Computed values

Q: What does PBEsol give for rhombohedral FeF3 (+2.25% [11-20]/[1-100] shear strain)?
A: The magnetic moment per atom is 0.0 Bohr magnetons per atom.